Calculated properties

When RbKMgSnTe<sub>4</sub> (space group P4<sub>2</sub>22) is calculated with MACE-MPA-0 (machine-learned potential), the formation energy is -0.7 eV/atom.

We ran DFT (r2SCAN) on ZrTi<sub>3</sub>Bi<sub>2</sub>P<sub>2</sub> (space group P3m1) and found that its formation energy is -0.9 eV/atom.

We ran TPSS on CaCd (space group Fd-3m) (remark: doubtful: it includes the strain energy of another functional's geometry) and found that its formation energy is -0.2 eV/atom.

We ran DFT (PBEsol) on LiGe<sub>6</sub> (space group Cmcm) and found that its formation energy is 0.0 eV/atom.

We ran PET-OMat-S (machine-learned potential) on Ga6SbN2As5 (space group Cm) and found that its formation energy is -0.1 eV/atom.

When CrAu2 (space group Pnma) is calculated with DFT-LDA (remark: not the ground state; doubtful: it includes the strain energy of another functional's geometry), the formation energy is 0.3 eV/atom.

When NpAl<sub>3</sub> (space group Pm-3m) is calculated with DFT (PBEsol), the formation energy is -0.1 eV/atom.

When Ba2Y2O4IBr (space group P4mm) is calculated with DFT (r2SCAN), the formation energy is -3.1 eV/atom.

When CS2 (space group Pa-3) is calculated with r2SCAN+rVV10, the formation energy is 1.6 eV/atom.

When SbAuF<sub>6</sub> (space group R-3) is calculated with TM (remark: doubtful: it includes the strain energy of another functional's geometry), the formation energy is -1.8 eV/atom.

When Sc3CoCu2Al3 (space group P-62m) is calculated with vdW-DF (remark: doubtful: it includes the strain energy of another functional's geometry), the formation energy is -0.5 eV/atom.

When Zr<sub>2</sub>Sn<sub>2</sub>PtSe<sub>10</sub> (space group P3m1) is calculated with r2SCAN+rVV10, the formation energy is -0.9 eV/atom.

When CdZnSe<sub>2</sub> (space group P3m1) is calculated with SCAN (remark: doubtful: it includes the strain energy of another functional's geometry), the formation energy is -0.7 eV/atom.

We ran PET-OMAD-S (machine-learned potential) on Pb<sub>2</sub>GeSe<sub>4</sub> (space group P2<sub>1</sub>/m) and found that its formation energy is -0.4 eV/atom.

When NiNbGe<sub>2</sub> (space group P4/nmm) (ferromagnetic order) is calculated with DFT-LDA (remark: doubtful), the formation energy is -0.4 eV/atom.

When Y<sub>2</sub>Ge<sub>2</sub>Te<sub>7</sub> (space group C2/m) is calculated with DFT (r2SCAN) (remark: doubtful: it relaxed to a cell whose proportions differ from the given one's by over 8%), the formation energy is -0.6 eV/atom.